Simulation summary

r2SCAN + spin-orbit coupling gives C4H14CdCl2N2O5S (space group P2_1) a valence-band spin-splitting energy of 0.00 meV and a spin splitting of the conduction band of 0.00 meV.
r2SCAN + spin-orbit coupling predicts that C12H19BiN2O4S (space group Pc) has a valence-band spin-splitting energy of 0.00 meV, a spin splitting of the conduction band of 42 meV and a conduction band spin splitting parameter αc of 0.23 eV Å.
r2SCAN + spin-orbit coupling predicts that Ba3SrBi2O9 (space group P-3m1) has a valence-band spin-splitting energy of 0.00 meV, a coefficient α of the SOC-induced valence-band spin splitting of 0.00 eV Å, a spin splitting of the conduction band of 0.00 meV and a conduction band spin splitting parameter αc of 0.00 eV Å.
r2SCAN + spin-orbit coupling predicts that MgZnGeO4 (space group P4_122) has a valence-band spin-splitting energy of 0.00 meV and a spin splitting of the conduction band of 0.00 meV.
r2SCAN + spin-orbit coupling gives AgZn2InS4 (space group I-42m) a valence-band spin-splitting energy of 0.00 meV and a spin splitting of the conduction band of 0.00 meV.
r2SCAN + spin-orbit coupling gives BeBrCl (space group Ima2) a valence-band spin-splitting energy of 11 meV, a coefficient α of the SOC-induced valence-band spin splitting of 0.09 eV Å and a spin splitting of the conduction band of 0.00 meV.
r2SCAN + spin-orbit coupling gives La3WO6Cl3 (space group P6_3/m) a valence-band spin-splitting energy of 0.00 meV, a coefficient α of the SOC-induced valence-band spin splitting of 0.00 eV Å, a spin splitting of the conduction band of 0.00 meV and a conduction band spin splitting parameter αc of 0.00 eV Å.
r2SCAN + spin-orbit coupling predicts that GaAl(BO3)2 (space group R-3) has a valence-band spin-splitting energy of 0.00 meV, a coefficient α of the SOC-induced valence-band spin splitting of 0.00 eV Å, a spin splitting of the conduction band of 0.00 meV and a conduction band spin splitting parameter αc of 0.00 eV Å.
r2SCAN + spin-orbit coupling gives KAlCr2O8 (space group P-3m1) a valence-band spin-splitting energy of 0.00 meV, a coefficient α of the SOC-induced valence-band spin splitting of 0.00 eV Å, a spin splitting of the conduction band of 0.00 meV and a conduction band spin splitting parameter αc of 0.00 eV Å.
r2SCAN + spin-orbit coupling predicts that C12H4O2S5 (space group P-1) has a valence-band spin-splitting energy of 0.00 meV, a coefficient α of the SOC-induced valence-band spin splitting of 0.00 eV Å, a spin splitting of the conduction band of 0.00 meV and a conduction band spin splitting parameter αc of 0.00 eV Å.
r2SCAN + spin-orbit coupling gives C6H4N3Cl (space group P-1) a valence-band spin-splitting energy of 0.00 meV, a coefficient α of the SOC-induced valence-band spin splitting of 0.00 eV Å, a spin splitting of the conduction band of 0.00 meV and a conduction band spin splitting parameter αc of 0.00 eV Å.
r2SCAN + spin-orbit coupling predicts that double perovskite cesium sodium scandium chloride has a valence-band spin-splitting energy of 0.00 meV, a coefficient α of the SOC-induced valence-band spin splitting of 0.00 eV Å, a spin splitting of the conduction band of 0.00 meV and a conduction band spin splitting parameter αc of 0.00 eV Å.
r2SCAN + spin-orbit coupling gives Ga5As3S3 (space group Pmm2) a valence-band spin-splitting energy of 0.00 meV, a coefficient α of the SOC-induced valence-band spin splitting of 0.22 eV Å and a spin splitting of the conduction band of 0.00 meV.
r2SCAN + spin-orbit coupling gives SrMgAsH (space group P4/nmm) a valence-band spin-splitting energy of 0.00 meV, a coefficient α of the SOC-induced valence-band spin splitting of 0.00 eV Å, a spin splitting of the conduction band of 0.00 meV and a conduction band spin splitting parameter αc of 0.00 eV Å.
r2SCAN + spin-orbit coupling gives Ca2SeAt2 (space group R-3m) a valence-band spin-splitting energy of 0.00 meV, a coefficient α of the SOC-induced valence-band spin splitting of 0.00 eV Å, a spin splitting of the conduction band of 0.00 meV and a conduction band spin splitting parameter αc of 0.00 eV Å.
r2SCAN + spin-orbit coupling predicts that Y2HfO5 (space group Pnma) has a valence-band spin-splitting energy of 0.00 meV, a coefficient α of the SOC-induced valence-band spin splitting of 0.00 eV Å, a spin splitting of the conduction band of 0.00 meV and a conduction band spin splitting parameter αc of 0.00 eV Å.
r2SCAN + spin-orbit coupling gives Li5NbO5 (space group C2/c) a valence-band spin-splitting energy of 0.00 meV, a coefficient α of the SOC-induced valence-band spin splitting of 0.00 eV Å, a spin splitting of the conduction band of 0.00 meV and a conduction band spin splitting parameter αc of 0.00 eV Å.
r2SCAN + spin-orbit coupling predicts that InIrSe3 (space group R-3) has a valence-band spin-splitting energy of 0.00 meV, a coefficient α of the SOC-induced valence-band spin splitting of 0.00 eV Å, a spin splitting of the conduction band of 0.00 meV and a conduction band spin splitting parameter αc of 0.00 eV Å.
r2SCAN + spin-orbit coupling predicts that SrAg2HgBr6 (space group R3) has a valence-band spin-splitting energy of 0.00 meV, a coefficient α of the SOC-induced valence-band spin splitting of 0.10 eV Å and a spin splitting of the conduction band of 0.00 meV.
r2SCAN + spin-orbit coupling predicts that C14H10FNO2 (space group P-1) has a valence-band spin-splitting energy of 0.00 meV, a coefficient α of the SOC-induced valence-band spin splitting of 0.00 eV Å, a spin splitting of the conduction band of 0.00 meV and a conduction band spin splitting parameter αc of 0.00 eV Å.
r2SCAN + spin-orbit coupling gives C12H16Cs2N12O16Zn (space group C2/m) a valence-band spin-splitting energy of 0.00 meV, a coefficient α of the SOC-induced valence-band spin splitting of 0.00 eV Å, a spin splitting of the conduction band of 0.00 meV and a conduction band spin splitting parameter αc of 0.00 eV Å.
r2SCAN + spin-orbit coupling gives Ba2Y2O5 (space group P4/mmm) a valence-band spin-splitting energy of 0.00 meV, a coefficient α of the SOC-induced valence-band spin splitting of 0.00 eV Å, a spin splitting of the conduction band of 0.00 meV and a conduction band spin splitting parameter αc of 0.00 eV Å.
r2SCAN + spin-orbit coupling gives Pb2B2O5 (space group P1) a valence-band spin-splitting energy of 4 meV, a coefficient α of the SOC-induced valence-band spin splitting of 0.08 eV Å, a spin splitting of the conduction band of 25 meV and a conduction band spin splitting parameter αc of 0.19 eV Å.
r2SCAN + spin-orbit coupling predicts that Sr3Lu(BO3)3 (space group R-3) has a valence-band spin-splitting energy of 0.00 meV, a coefficient α of the SOC-induced valence-band spin splitting of 0.00 eV Å, a spin splitting of the conduction band of 0.00 meV and a conduction band spin splitting parameter αc of 0.00 eV Å.